Computed values

polar o-HfO₂ with 12.5% of the cations replaced by Ti (on a (001) polar-phase template at +2% epitaxial strain, in its own energetically favored orientation, one Hf₂₈Ti₄O₆₄ quasirandom configuration) was studied in r2SCAN+rVV10, where its Bader charge of Ti (average) equals 2.36 e, its Bader charge of Hf (average) equals 2.73 e and its Bader charge of O (average) equals -1.34 e.
Within r2SCAN+rVV10, polar o-ZrO₂ with 12.5% of the cations replaced by Ti (on a (111) polar-phase template at 0% epitaxial strain, in its own energetically favored orientation, one Zr₂₈Ti₄O₆₄ quasirandom configuration) is found to have a Bader charge of Ti (average) of 2.36 e, a Bader charge of Zr (average) of 2.69 e and a Bader charge of O (average) of -1.32 e.